Calculated properties

compound	space group	case	theory	remark	result
amorphous In-Ga-O with In:Ga = 2:1	-	O atom (bonded to 2 In and 1 Ga; 2.78 Å from the defect) at an O vacancy holding one H (charge -1; as H on metal; the missing O was bonded to 1 In and 2 Ga; nearest metals Ga at 1.8 Å, Ga at 2.0 Å, In at 2.4 Å, Ga at 2.8 Å and In at 3.1 Å)	DFT-r2SCAN	such values missed their lab check; a learned potential made the glass; it may ionize in a larger cell; metals trap two of the electrons, and in HSE06 such forms are almost never as stable as charge +1	quadrupole coupling C_Q of ¹⁷O 5.42 MHz; field-gradient asymmetry η 0.71
monoclinic zirconia	-	tantalum on the zirconium site neighboring gallium on the zirconium site, charge 0, atom: Ta with 7 O at 1.94 to 2.28 Å, part of the defect	HSE06 ΔSCF on r2SCAN geometries	such values missed their lab check, which had only other elements; the frozen core may make Ta's shifts 10 to 20% too large	core-level Ta 4f binding-energy shift (relative to Ta on Zr's site at charge +1) -0.39 eV
bare monoclinic-phase HfO2 (001) substrate	-	surface Hf atom (bonded to 6 O, and to C of the adsorbate; 0.8 Å below the adsorbate-free surface's top heavy atom) beside reacted AlEt3 (split into C4H10Al (on Hf and O) and C2H5 (on Hf)), adsorption density 0.95 nm⁻²	HSE06 ΔSCF on r2SCAN+rVV10 geometries	its lab check passed, but had no case like this; the surface is metastable, as it has a lower form; other products may be lower; less sure for a transition metal in a compound	core-level Hf 4f7/2 binding-energy shift (relative to the substrate's own line) 0.04 eV
perovskite-phase RbNbO3	-	stress-free, space group Amm2, pseudocubic axes a ≤ b ≤ c	DFT-PBEsol	the same calculation in PBEsol on the r2SCAN+rVV10 structure missed its lab check; the perovskite cell is probably only metastable; one mode may be slightly unstable	optical permittivity along a 5.93; optical permittivity along b 5.05; optical permittivity along c 5.05
HfO2 on (001) silicon	-	O atom (bonded to 3 Hf at 2.02 to 2.08 Å; 2.7 Å from the defect's centre; 3.5 Å into the amorphous HfO2 from the interface) at an O vacancy (charge +2; 5.3 Å into the amorphous HfO2 from the interface) in a stack	PBEsol ΔSCF on HSE06 geometries	atoms' shifts narrowly missed their lab check; one small model of the interface; includes a wider rearrangement of the stack; atoms move off their sites; the defect has rebonded away from its first site; not converged with the cell's size	core-level O 1s binding-energy shift (relative to the same atom without the defect) 0.73 eV; initial-state part of the O 1s shift (relative to the same atom without the defect) 0.73 eV
splitting of CHCHCCHCHCC* into CHCHCCHCH* and C2* on the NiAl(100) surface with aluminum as the outermost layer	-	-	rev-vdW-DF2	this method missed its lab check	activation barrier from the adsorbed reactant 1.17 eV
amorphous In-Ga-Zn oxide (In:Ga:Zn = 1:3:6)	-	O atom (neighbours Zn at 1.83 Å (which has 2 O), Zn at 1.91 Å (4 O), Zn at 1.96 Å (4 O); 3.29 Å from the defect) at an O vacancy holding one H (charge 0; as H on metal; the missing O was bonded to 2 Ga and 2 Zn; nearest metals Zn at 2.0 Å, Zn at 2.1 Å, Ga at 2.1 Å, Ga at 2.3 Å and Zn at 3.1 Å)	HSE06 on r2SCAN geometries	not checked against measurements; a learned potential made the glass; this form is never the stable one in HSE06	isotropic ¹⁷O hyperfine coupling -23.2 MHz; principal ¹⁷O hyperfine value (smallest in size) -12.5 MHz; principal ¹⁷O hyperfine value (middle in size) -12.9 MHz; principal ¹⁷O hyperfine value (largest in size) -44.3 MHz
SiFI2/CoSi2(110) with mixed Co/Si termination	-	-	RPBE//rev-vdW-DF2	the same calculation in rev-vdW-DF2 missed its lab check	formation energy (against HF(g), SiH4(g), HI(g) and H2(g)) -2.89 eV
Si-N bond breaking by acid hydrolysis (H3O⁺ in water, Si3N4 cluster model SiF3-NHSiH3)	-	extra explicit waters: 6, etchant: 1 M, mechanism: associative	ωB97M-V/C-PCM//B3LYP-D4	this method missed its lab check	Gibbs energy of the reactant complex relative to the separated reactants (25 °C) 34.8 kJ/mol; Gibbs energy of the first transition state relative to the separated reactants (Si-O forms, 25 °C) 45.9 kJ/mol; Gibbs energy of the first intermediate relative to the separated reactants (adduct, 25 °C) 39.9 kJ/mol; Gibbs energy of the second transition state relative to the separated reactants (H transfer, 25 °C) 46.2 kJ/mol; Gibbs energy of the second intermediate relative to the separated reactants (adduct, 25 °C) 42.9 kJ/mol; Gibbs energy of the third transition state relative to the separated reactants (H transfer, 25 °C) 35.4 kJ/mol
α-Al2O3	R-3c	N on O's site next to a vacancy of O, net spin 0 μB at charge +1 and 1 μB at charge 0	DFT-r2SCAN	such values missed their lab check	relaxation energy (charge +1, from the geometry of charge 0) 1.47 eV; Huang Rhys factor (charge +1, from the geometry of charge 0) 24; effective phonon energy (charge +1, along the +1/0 configuration coordinate) 52 meV; relaxation energy (charge 0, from the geometry of charge +1) 1.50 eV; Huang Rhys factor (charge 0, from the geometry of charge +1) 25; effective phonon energy (charge 0, along the +1/0 configuration coordinate) 52 meV
4H-silicon carbide	P63mc	yttrium on the silicon site, quasi-cubic Si site, spin moment 0 μB in charge state +1 and 1 μB in charge state 0	DD-r2SCAN	the spin is unsure; may be a broken-symmetry spin state; the carrier changes its orbital on the way; such barriers missed their lab check, and real ones can be far lower	classical capture barrier from the configuration-coordinate curves (hole capture at charge 0) 0.00 eV; Marcus capture barrier (hole capture at charge 0) 0.00 eV
Ba-substituted Ruddlesden-Popper Sr5Ti4O13 (4 Ba on Sr sites per 2 f.u.)	-	lowest arrangement found, stress-free, space group Fmm2, the ideal Ruddlesden-Popper cell's axes a ≤ b	DFT-PBEsol	not checked against measurements; functionals disagree on how polar it is; the cell is polar, so this may be a frozen ferroelectric's response; includes local shifts around the defects	ionic polarization from formal charges 9.1 μC/cm²
amorphous InGaZnO4 with 6.9 OH per nm²	-	band of the Hf-O stretch of O bonded to Hf and two Zn (mixed with the Zn-O stretch of O bonded to Hf and two Zn; skeletal bend at Zn bonded to four O; one mode per cell) at the reacting site after the step O-HfCl3* + H2O → O-HfCl2(OH)* + HCl (earlier: HfCl4 binds at O-H and loses Cl as HCl), 1.2 nm² cell	r2SCAN+rVV10	such values missed their lab check in r2SCAN+rVV10; one small patch, and a learned potential made the glass; other bonds also changed, which the equation doesn't show; the product may have lower forms	harmonic wavenumber 747 cm-1; harmonic wavenumber with D in place of H 758 cm-1
clean (001)-oriented C54 TiSi2 surface	-	C atom (bonded to 3 H and Si; one of 4 alike) of intact adsorbed SiMe3(NHSiMe3), adsorption density 0.64 nm⁻²	r2SCAN ΔSCF on r2SCAN+rVV10 geometries	not checked against measurements; the thin slab distorts; the surface is metastable, as it has a lower form; a bond of the surface opens	initial-state part of the C 1s shift (relative to C bonded to 3 H and Si in gaseous SiMe3(NHSiMe3), after adding the adsorbate-free surface's work function) 0.67 eV
gaseous S2	-	name: disulfur	binary-encounter-Bethe (BEB) theory on G0W0 levels//ωB97X-D3(BJ)	not checked against measurements	total electron-impact ionization cross section at 10 eV 0.0783 Å²; total electron-impact ionization cross section at 12 eV 0.475 Å²; total electron-impact ionization cross section at 15 eV 1.59 Å²; total electron-impact ionization cross section at 20 eV 3.42 Å²; total electron-impact ionization cross section at 30 eV 5.76 Å²; total electron-impact ionization cross section at 50 eV 7.28 Å²
GaF3(01-12) at its fivefold site	-	ligand transfer F* + BCl3 → Cl* + BFCl2, which hands Cl to a top Ga atom (originally bonded to 5 F; already with 2 Cl in place of as many F), 2.01 nm² cell	RPBE//r2SCAN+rVV10	not checked against measurements	adsorption energy before reaction (negative if bound) 0.08 eV
amorphous 3:2:1 indium-gallium-zinc oxide	-	Zn atom (bonded to 4 O; 2.10 Å from the defect) at an O vacancy (charge +2; the missing O was bonded to 1 In, 1 Ga and 1 Zn; nearest metals Ga at 2.1 Å, Zn at 2.1 Å, In at 2.2 Å, Ga at 3.1 Å and Ga at 3.3 Å)	LAK on r2SCAN geometries	such values missed their lab check; a learned potential made the glass	quadrupole coupling C_Q of ⁶⁷Zn 24.2 MHz
amorphous In-Zn-O with In:Zn = 5:1	-	O atom (bonded to 2 In and 2 Zn at 2.03 to 2.25 Å) (the higher in coupling of 2 such), defect-free, melt-quenched sample 5	LAK on r2SCAN geometries	such values missed their lab check; a learned potential made the glass	quadrupole coupling C_Q of ¹⁷O 3.15 MHz
alpha-quartz silica	-	sodium in an interstitial position neighboring gallium on the silicon site, charge +1, spin 1/2, about C1 symmetry, nucleus: O with 1 Si at 1.70 Å and 1 Ga at 1.97 Å, with the most spin	DFT-HSE06	HSE06, which gave the structure, may spread the hole too far	principal ¹⁷O hyperfine value (smallest in size) 75.4 MHz; principal ¹⁷O hyperfine value (middle in size) 76.8 MHz; principal ¹⁷O hyperfine value (largest in size) -299 MHz; core-polarization part of the isotropic ¹⁷O hyperfine coupling 105 MHz
Rh(acac)(CO)2(ads) → Rh(acac)(CO)(ads) + CO(ads) on Rh(211) at a precoverage of 11.2 H nm⁻²	-	1.78 nm² cell, acac: acetylacetonate	harmonic transition-state theory on optB88-vdW//rev-vdW-DF2	the same calculation in rev-vdW-DF2 missed its lab check on clean surfaces' barriers; may be too fast, as any rise to the separated fragments isn't counted	log10 of the forward rate constant in s⁻¹ (200 °C) 11.7; log10 of the forward rate constant in s⁻¹ (300 °C) 11.9; log10 of the forward rate constant in s⁻¹ (400 °C) 12.1; log10 of the reaction probability per collision from the gas (300 °C, if the layer doesn't block it) 0.0
ZnSnO3 (amorphous)	-	reaction Zn-O + NH3 → Zn-NH2 + H-O of one molecule with one Zn-O bond, for cleavage of one typical Zn–O bond of length 1.91 Å, Zn center bound to 4 O, departing O bound to 2 Zn and 1 Sn, angles at O of 103° and 117° to the bond	PBE0-D3(BJ) on r2SCAN+rVV10 geometries	the same calculation in r2SCAN+rVV10 missed its lab check on reaction energies; a learned potential made the glass; other bonds change too; the search is unsure in glasses with a metal; includes a lasting rearrangement of the glass	reaction energy (from the free gas and the empty glass, negative if favourable) 0.74 eV
Si(100)-(2×1), with one H on each dimer atom	-	band of the antisymmetric Si-C stretch of CH3 bonded to Si (mixed with the rock of CH3 bonded to Si; one mode per cell) at the reacting site after the step Si-H* + SiMe3Cl → Si-SiMe3* + HCl, 1.2 nm² cell	DFT-PBEsol	not checked against measurements; the product may have lower forms; rough, from few k-points	infrared intensity (per cell, summed over both in-plane directions) 13 km/mol
amorphous 2:3:1 indium-gallium-zinc oxide	-	Ga atom (bonded to 5 O at 1.85 to 1.98 Å), defect-free, melt-quenched sample 5	r2SCAN with semicore states	such values missed their lab check; a learned potential made the glass; the sign means little, as η is near 1	quadrupole coupling C_Q of ⁷¹Ga 14.0 MHz
amorphous Ga-Zn-O with Ga:Zn = 1:5	-	O atom (bonded to 1 Ga and 2 Zn; to 1 Ga and 3 Zn without the defect; 3.68 Å from the defect) at interstitial H (charge +1; as a hydroxyl; nearest metals Zn at 2.6 Å, Zn at 2.6 Å, Zn at 2.7 Å, Zn at 3.1 Å and Ga at 3.4 Å)	LAK on r2SCAN geometries	such values missed their lab check; a learned potential made the glass; includes a lasting rearrangement of the glass; the sign means little, as η is near 1	quadrupole coupling C_Q of ¹⁷O -3.69 MHz